a-SiO$_2$ with an OH site density of 4.1 sites/nm², reaction O-[C3H9Si]* + MoCl5 → O-MoCl4* + [C3H9Si]Cl at a full inhibitor layer of (dimethylamino)trimethylsilane (bound by SiMe3(NMe2) + H* → SiC3H9* + C2H7N; 2.8 per nm²), A = 1.45 nm², P = 10 Pa
functional: transition-state theory on HSE06-D3(BJ)//r²SCAN+rVV10
remark: not checked against measurements; one patch of a glass that a learned potential made; the slab has a lower form; with estimated vibrations
Arrhenius activation energy of the surface reaction starting from the adsorbed state at 400 °C: 1.72 eV
log10(k/s⁻¹) from the adsorbed state at 400 °C: -0.7
log10(k$_{rev}$/s⁻¹) at 400 °C: 2.8
log10 γ (γ = reaction probability per collision) at 400 °C: -12.8

pristine TiN(100), reaction [C5H4N]* + Ru(EtCp)2 → EtCp* + [C5H4N]Ru(EtCp)* (Ru(EtCp)2 = bis(ethylcyclopentadienyl)ruthenium) at a full inhibitor layer of pyridine (bound by pyridine → C5H4N* + ½ H2; 4.5 per nm²), less one molecule per cell,, A = 1.78 nm², P = 10 Pa
functional: transition-state theory on optB88-vdW//r²SCAN+rVV10
remark: not checked against measurements; a structure isn't fully relaxed; from a constrained structure, not a true saddle; its electronic state is in doubt; with estimated vibrations
Arrhenius activation energy of the surface reaction starting from the adsorbed state at 250 °C: 5.81 eV
log10(k/s⁻¹) from the adsorbed state at 250 °C: -42.5

clean Ru(0001), reaction Hf(MeCp)2Me(OMe) → C14H19HfO* + H* (by C-H scission; Hf(MeCp)2Me(OMe) = methoxo(methyl)bis(methylcyclopentadienyl)hafnium) at a full inhibitor layer of butanethiol (bound by BuSH → C4H9S* + ½ H2; 5.7 per nm²), less one molecule per cell,, A = 1.57 nm², P = 10 Pa
functional: transition-state theory on rev-vdW-DF2//r²SCAN+rVV10
remark: not checked against measurements; an unconfirmed saddle; with estimated vibrations
Arrhenius activation energy of the surface reaction starting from the adsorbed state at 250 °C: 1.99 eV
log10(k/s⁻¹) from the adsorbed state at 250 °C: -8.7
log10(k$_{rev}$/s⁻¹) at 250 °C: 8.7
log10 γ (γ = reaction probability per collision) at 250 °C: -22.0

m-ZrO$_2$(-111) hydroxylated with 4.5 bridging OH nm⁻², reaction C2H3O2* + H2O → AcOH + OH* at a full inhibitor layer of acetic acid (bound by AcOH + OH* → C2H3O2* + H2O; 4.5 per nm²), A = 1.33 nm², P = 10 Pa
functional: transition-state theory on r²SCAN+rVV10
remark: this method missed its lab check on layers' densities and losses; a higher saddle may lie on the way; the saddle may be that of another motion
Arrhenius activation energy of the surface reaction starting from the adsorbed state at 250 °C: 1.40 eV
lg(A/s⁻¹) for the forward reaction of the adsorbed reactant, T = 250 °C: 12.8
log10(k/s⁻¹) from the adsorbed state at 250 °C: -0.7
log10(k$_{rev}$/s⁻¹) at 250 °C: 11.4
log10 γ (γ = reaction probability per collision) at 250 °C: -8.8

a-Al$_2$O$_3$ with an OH site density of 7.2 sites/nm², reaction [C2H5S2]* + MoO2Cl2 → Cl* + [C2H5S2]MoO2Cl at a full inhibitor layer of 1,2-ethanedithiol (bound by ethanedithiol + OH* → C2H5S2* + H2O; 2.7 per nm²), less one molecule per cell,, A = 1.11 nm², P = 10 Pa
functional: transition-state theory on HSE06-D3(BJ)//r²SCAN+rVV10
remark: not checked against measurements; one patch of a glass that a learned potential made; the slab has a lower form; with estimated vibrations
Arrhenius activation energy of the surface reaction starting from the adsorbed state at 400 °C: 0.81 eV
log10(k/s⁻¹) from the adsorbed state at 400 °C: 7.3
log10(k$_{rev}$/s⁻¹) at 400 °C: 8.0
E$_a$,des of the gaseous product at 400 °C (Arrhenius): 1.27 eV
log10(k$_{des}$/s⁻¹) of the gaseous product at 400 °C: 10.7
log10 γ (γ = reaction probability per collision) at 400 °C: -0.1

a-Si$_3$N$_4$ with an areal density of 4.3 per nm² for NH$_2$ and 4.3 per nm² for NH, reaction N-H* + WF6 → N-WF5* + HF at a full inhibitor layer of acetic acid (bound by AcOH + NH2* → C2H3O2* + NH3; 4.3 per nm²), A = 1.16 nm², P = 10 Pa
functional: transition-state theory on rev-vdW-DF2//r²SCAN+rVV10
remark: not checked against measurements; its edge-sharing tetrahedra may be unusually reactive; one patch of a glass that a learned potential made; the slab has a lower form; with estimated vibrations
Arrhenius activation energy of the surface reaction starting from the adsorbed state at 400 °C: 1.19 eV
log10(k/s⁻¹) from the adsorbed state at 400 °C: 2.5
log10(k$_{rev}$/s⁻¹) at 400 °C: 2.7
E$_a$,des of the gaseous product at 400 °C (Arrhenius): 0.35 eV
log10(k$_{des}$/s⁻¹) of the gaseous product at 400 °C: 12.7
log10 γ (γ = reaction probability per collision) at 400 °C: -11.3

bare C54-TiSi2(001), reaction MoO2Br2 → MoO2* + Br* + Br* (in which further bonds part too), 1.57 nm² cell, gas at 10 Pa
functional: transition-state theory on r²SCAN+rVV10
remark: this method missed its lab check on sticking probabilities; a lower path may exist; includes a rearrangement of the surface; its electronic state is in doubt; other bonds change too; the slab has a lower form
Arrhenius activation energy of the surface reaction starting from the adsorbed state at 250 °C: 0.06 eV
lg(A/s⁻¹) for the forward reaction of the adsorbed reactant, T = 250 °C: 13.3
log10(k/s⁻¹) from the adsorbed state at 250 °C: 12.8

Si(100)-(2×1), with one H on each dimer atom, reaction Si-H* + Hf(MeCp)2Me2 → Si-Hf(MeCp)2Me* + CH4 (Hf(MeCp)2Me2 = dimethylbis(methylcyclopentadienyl)hafnium), 1.18 nm² cell, gas at 10 Pa
functional: transition-state theory on rev-vdW-DF2//r²SCAN+rVV10
remark: this method missed its lab check on sticking probabilities; crowded by its periodic images
Arrhenius activation energy of the surface reaction starting from the adsorbed state at 250 °C: 0.97 eV
log10(k/s⁻¹) from the adsorbed state at 250 °C: 2.4